crystal & space group & case & method & electron work function [eV] \\
\hline
(11-20) RuIr surface & P-6m2 & slab thickness = 6.8 Å & DFT (PBEsol) & 4.71 \\